First-principles data

PBEsol predicts that Y3Co2Ga (space group #123) (-2.25% biaxial strain in the (001) plane, other dimensions held) has a D(E) averaged from about 0.2 eV below to about 0.2 eV above E_F of 0.552 states/eV per atom, a spin polarization P close to the Fermi level of 10.64 %, a max. atomic spin moment m_s of 0.630 Bohr magnetons and an average in-plane normal stress (+ tensile, − compressive) of -4.809 GPa.

r2SCAN gives CoPtH6 (space group R-3) an E_form of 0.13 eV atom⁻¹.